Calculated properties

single Ru adatom on θ-TaN(0001), with a full layer of NH in the places of the next N / r2SCAN+rVV10 (remark: this method missed its lab check on metal adatoms; the adatom is metastable, as it's lower once it enters or rearranges the surface; it has partly or wholly broken a bond of the surface; the program warned about an electronic state; the slab's magnetism may be an artefact; an idealized termination) / adsorption energy from the free atom (negative if bound): -3.137 eV
single Zn adatom on unpassivated Ti-terminated TiN(111) / rev-vdW-DF2 (remark: the same calculation in r2SCAN+rVV10 missed its lab check on metal adatoms) / adsorption energy from the free atom (negative if bound): -1.582 eV
one W adatom on W(110) with substitutional Si at x = 0.25 in the first atomic layer / r2SCAN+rVV10 (remark: this method missed its lab check on metal adatoms; the added element's arrangement is assumed) / adsorption energy from the free atom (negative if bound): -6.481 eV
a single Ru adatom on one layer of pseudomorphic Zn on Cu(111) / r2SCAN+rVV10 (remark: this method missed its lab check on metal adatoms; the adatom is metastable, as it's lower once it enters or rearranges the surface; functionals disagree on its spin; the added element's arrangement is assumed) / adsorption energy from the free atom (negative if bound): -3.888 eV
a single Mo adatom on bare β-Mo2N(001) / RPBE (remark: the same calculation in r2SCAN+rVV10 missed its lab check on metal adatoms; the adatom is metastable, as it's lower once it enters or rearranges the surface) / adsorption energy from the free atom (negative if bound): -3.282 eV
single Ru adatom on S-covered Co(0001) (θ_S = 0.25 ML) / r2SCAN+rVV10 (remark: this method missed its lab check on metal adatoms; the added element's arrangement is assumed) / adsorption energy from the free atom (negative if bound): -5.658 eV
isolated Ru adatom on a pseudomorphic Pd monolayer on Mo(110) / RPBE (remark: the same calculation in r2SCAN+rVV10 missed its lab check on metal adatoms; the added element's arrangement is assumed) / adsorption energy from the free atom (negative if bound): -2.882 eV
Ru adatom on Pt(111) / RPBE (remark: the same calculation in r2SCAN+rVV10 missed its lab check on metal adatoms) / adsorption energy from the free atom (negative if bound): -4.066 eV
a single N adatom on Ir(111) / r2SCAN+rVV10 (remark: not checked against measurements) / adsorption energy from the free atom (negative if bound): -5.035 eV
single Cu adatom on Pd-substituted Ru(0001) (Pd in 1/4 of the top layer) / RPBE (remark: the same calculation in r2SCAN+rVV10 missed its lab check on metal adatoms; the added element's arrangement is assumed) / adsorption energy from the free atom (negative if bound): -2.742 eV
a single In adatom on graphene / DFT (PBEsol) (remark: the same calculation in r2SCAN+rVV10 missed its lab check on metal adatoms) / adsorption energy from the free atom (negative if bound): -0.958 eV
a single Zn adatom on Zn(0001) / RPBE (remark: the same calculation in r2SCAN+rVV10 missed its lab check on metal adatoms) / adsorption energy from the free atom (negative if bound): -0.094 eV